Computed values

We ran DFT-r2SCAN on CuIrGe4 (space group I4/mcm, tetragonal) and found that its Ge 4p electron count per atom (filled states) is 2.6 and its barycentre of the filled part of the Ge 4p band referenced to the Fermi energy is -4.55 eV.

When Sb3As (space group R-3m, rhombohedral) is calculated with r2SCAN+rVV10, the As 4p electron count per atom (filled states) is 3.4 and the barycentre of the filled part of the As 4p band referenced to the Fermi energy is -3.45 eV.

We ran r2SCAN+rVV10 on U2LiK3Se6 (space group C2/m, monoclinic) and found that its K 3p electron count per atom (filled states) is 6.0, its barycentre of the filled part of the K 3p band referenced to the Fermi energy is -14.36 eV, its U 6d electron count per atom (filled states) is 2.4, its U 5f electron count per atom (filled states) is 2.9, its barycentre of the filled part of the U 5f band referenced to the Fermi energy is -1.06 eV and its Se 4p electron count per atom (filled states) is 4.7.

We ran DFT-r2SCAN on RuV3Zr2 (space group P63/mmc, hexagonal) and found that its Zr 4d electron count per atom (filled states) is 3.1, its barycentre of the filled part of the Zr 4d band referenced to the Fermi energy is -1.52 eV, its V 3d electron count per atom (filled states) is 3.9, its barycentre of the filled part of the V 3d band referenced to the Fermi energy is -1.37 eV, its Ru 4d electron count per atom (filled states) is 7.3 and its barycentre of the filled part of the Ru 4d band referenced to the Fermi energy is -2.88 eV.

We ran DFT-r2SCAN on InNbTi3 (space group Cmcm, orthorhombic) and found that its Ti 3d electron count per atom (filled states) is 2.9, its barycentre of the filled part of the Ti 3d band referenced to the Fermi energy is -1.28 eV, its Nb 4d electron count per atom (filled states) is 4.5, its barycentre of the filled part of the Nb 4d band referenced to the Fermi energy is -1.58 eV, its In 5s electron count per atom (filled states) is 1.2 and its barycentre of the filled part of the In 5s band referenced to the Fermi energy is -6.21 eV.

We ran DFT-r2SCAN on ThCuLiSe3 (space group Cmcm, orthorhombic) and found that its Cu 3d electron count per atom (filled states) is 9.7, its mean energy of the filled copper 3d states measured from the valence band edge is -1.83 eV, its Th 6d electron count per atom (filled states) is 2.4, its Th 5f electron count per atom (filled states) is 0.6, its mean energy of the filled thorium 5f states measured from the valence band edge is -1.41 eV and its Se 4p electron count per atom (filled states) is 4.7.

We ran DFT-r2SCAN on AlMgCaSr (space group F-43m, cubic) and found that its Al 3p electron count per atom (filled states) is 3.5 and its barycentre of the filled part of the Al 3p band referenced to the Fermi energy is -1.08 eV.

We ran DFT-r2SCAN on InPt4Ti3 (space group Pmma, orthorhombic) and found that its Ti 3d electron count per atom (filled states) is 2.8, its barycentre of the filled part of the Ti 3d band referenced to the Fermi energy is -2.29 eV, its Pt 5d electron count per atom (filled states) is 8.9, its barycentre of the filled part of the Pt 5d band referenced to the Fermi energy is -4.12 eV, its In 5s electron count per atom (filled states) is 1.2 and its barycentre of the filled part of the In 5s band referenced to the Fermi energy is -7.21 eV.

When Ta2V2AuC3 (space group P63/mmc) is calculated with DFT-r2SCAN, the Ta 5d electron count per atom (filled states) is 3.8, the V 3d electron count per atom (filled states) is 3.8, the barycentre of the filled part of the V 3d band referenced to the Fermi energy is -2.40 eV, the Au 5d electron count per atom (filled states) is 9.6, the barycentre of the filled part of the Au 5d band referenced to the Fermi energy is -4.61 eV and the C 2p electron count per atom (filled states) is 3.4.

We ran DFT-r2SCAN on Ca2CuAu3Sn4 (space group P-4m2) and found that its Cu 3d electron count per atom (filled states) is 9.8, its barycentre of the filled part of the Cu 3d band referenced to the Fermi energy is -2.94 eV, its Au 5d electron count per atom (filled states) is 9.7, its barycentre of the filled part of the Au 5d band referenced to the Fermi energy is -5.16 eV, its Sn 5s electron count per atom (filled states) is 1.6 and its barycentre of the filled part of the Sn 5s band referenced to the Fermi energy is -7.50 eV.

We ran r2SCAN+U on Sr2CoWO6 (strontium cobalt tungstate) (space group C2/m, monoclinic) and found that its Co 3d electron count per atom (filled states) is 7.2, its mean energy of the filled cobalt 3d states measured from the valence band edge is -2.55 eV, its W 5d electron count per atom (filled states) is 3.0, its mean energy of the filled tungsten 5d states measured from the valence band edge is -5.00 eV, its O 2p electron count per atom (filled states) is 5.1 and its mean energy of the filled oxygen 2p states measured from the valence band edge is -3.01 eV.

We ran DFT-r2SCAN on Ga2Ni3La3 (space group Cmcm, orthorhombic) and found that its La 5d electron count per atom (filled states) is 2.3, its barycentre of the filled part of the La 5d band referenced to the Fermi energy is -2.07 eV, its La 4f electron count per atom (filled states) is 0.2, its barycentre of the filled part of the La 4f band referenced to the Fermi energy is -1.45 eV, its Ni 3d electron count per atom (filled states) is 8.9 and its barycentre of the filled part of the Ni 3d band referenced to the Fermi energy is -1.84 eV.